{"compound": "Zr3GeO8", "space_group": "Pmmm, No. 47", "method": "GGA-PBE", "bulk modulus [GPa]": 192}